SevenNet-0 (machine-learned potential) predicts that CsGeO6I (space group P312, no. 149) has an energy of formation of -1.1 eV/atom.

mBEEF gives CsK2LaI6 (space group R3, no. 146) an energy of formation of -1.8 eV/atom.

hybrid DFT (HSE06) gives Sr2Au2AsPO8 (space group Amm2, no. 38) an energy of formation of -1.8 eV/atom.

DFT-PBEsol gives NiAgIn4 (space group P4/mmm) an energy of formation of -0.1 eV/atom.

hybrid DFT (HSE06) gives MoTi3CN (space group Amm2, no. 38) an energy of formation of -0.9 eV/atom.

AM05 gives barium fluorotitanate (space group Fm-3m, no. 225) (remark: doubtful: it includes the strain energy of another functional's geometry) an energy of formation of -3.6 eV/atom.

DFT-PBEsol gives Pt5IrGe2Si (space group Amm2, no. 38) an energy of formation of -0.4 eV/atom.

RPA@r2SCAN predicts that NbIr2 (space group I4/mmm, no. 139) has an energy of formation of -0.2 eV/atom.

SevenNet-0 (machine-learned potential) predicts that SrCuO2 (space group Cmcm, no. 63) has an energy of formation of -1.7 eV/atom.

OFR2 gives In5Ni (space group P4/mmm, no. 123) an energy of formation of 0.0 eV/atom.

PET-MAD-S 1.6 (machine-learned potential) predicts that barium hexafluoroplumbate(IV) (space group R-3, no. 148) has an energy of formation of -3.0 eV/atom.

hybrid DFT (HSE06) gives IrNiSi2 (space group Pmc2_1, no. 26) an energy of formation of -0.7 eV/atom.